When the F_i defect in monoclinic HfO2 (net spin 1 μB at charge 0 and 0 μB at charge -1, in a metastable form at charge -1) is calculated with HSE06 (remark: the host also self-traps holes; such energies were too low in their lab check), the vertical luminescence energy for valence-band hole capture, initial defect charge -1 is 0.20 eV and the vertical optical ionization energy, hole to the valence band, initial charge state 0 is 3.61 eV.